## Li2Zn2InSb (R3m)
vdW-DF results
formation energy: -0.24 eV per atom

## RbMgInP2 (P-4m2)
PET-MAD-S 1.6 (machine-learned potential) results
formation energy: -0.56 eV per atom

## Ti2TaNbCo8 (P3m1)
PBE results
formation energy: -0.25 eV per atom

## hexagonal InFeO3
PW91 results
formation energy: -1.45 eV per atom